DFT results

r2SCAN meta-GGA gives monoclinic CaInSn [P2₁/c] an ε_1 at 633 nm of 8.8 and an imaginary permittivity ε″ at 633 nm of 33.

r2SCAN meta-GGA predicts that tetragonal W₄MoCr₅ [P4/mmm] has an ε_1 at 633 nm of 7.5 and an imaginary permittivity ε″ at 633 nm of 30.